Simulation summary

r2SCAN predicts that ZnIn2SnO6 in No. 146 has a volume of 12.1 Å³/atom.

r2SCAN+rVV10 predicts that Sr(OH)2·H2O in No. 26 has a bulk modulus of 53 GPa.

r2SCAN gives Pd5PbAs in No. 123 a formation energy of -0.37 eV/atom.

r2SCAN gives Ti3Si in No. 194 a volume of 15.4 Å³/atom.

r2SCAN+rVV10 predicts that P4O7Se(01-1) in No. 2 has an ionization energy of 6.64 eV.

r2SCAN predicts that CaNiGe2 in No. 63 has a bulk modulus of 85 GPa.

r2SCAN gives LiCaSb(100) in No. 62 a surface energy of 0.77 J/m2.

r2SCAN predicts that AgCuZnGeTe4 in No. 82 has a density of 5.91 g/cm³, an energy above competing phases of 3 meV/atom and a cohesive energy of 2.88 eV/atom.

HSE06 gives LaYO2(O2) in No. 8 a calculated least direct gap of 5.55 eV, a density of 5.75 g/cm³ and an energy above competing phases of 43 meV/atom.

r2SCAN gives SrPd2Bi2(100) in No. 11 a surface energy of 0.59 J/m2.

r2SCAN gives MnCuAl2(103) in No. 123 a work function of 4.41 eV.

r2SCAN+U+rVV10 gives Mn2SiO3(OH)2·H2O in Pca21 a net magnetic moment of 0.00 μB/atom.

r2SCAN predicts that SrCaYRuO6 in No. 4 has a formation energy of -2.72 eV/atom.

r2SCAN gives CdInAlS4 in No. 82 a shear modulus of 20 GPa and a Young's modulus of 51 GPa.

r2SCAN gives ScRhTe(210) in No. 216 a surface energy of 1.21 J/m2.

r2SCAN gives Y3Ag(110) in No. 62 a work function of 3.30 eV.

r2SCAN predicts that LiSrPO4 in P61 has a shear modulus of 43 GPa and a Young's modulus of 108 GPa.

r2SCAN predicts that TiNb2C3(10-1) in No. 12 has a surface energy of 1.65 J/m2.

HSEsol gives Cd2MnTe3 in No. 119 a volume of 33.0 Å³/atom.

PBEsol+DMFT at 600 K with a fixed double counting predicts that pyrite-type NiAs2 has a magnetic ions' share of the states at the poorer edge of the gap by DMFT, taken as 0 if there is no gap or a wide band sets it of 0.00 %.

HSE06 predicts that GeTe2 in No. 122 has a calculated band gap of 0.79 eV. When GeTe2 (amorphous) is measured, the optical gap is 0.85 eV (film, as-deposited by vacuum evaporation, Tauc plot).

HSE06 gives K2P2S6 in Immm a calculated least direct gap of 2.65 eV.

r2SCAN predicts that Sr2MnSi2O7 in No. 113 has a largest atomic moment of 3.99 μB, a magnetisation of 0.00 T and a lead of parallel spins over the best other order of -3 meV per magnetic atom.

r2SCAN gives GdGaSn2(111) in No. 123 a surface energy of 0.57 J/m2.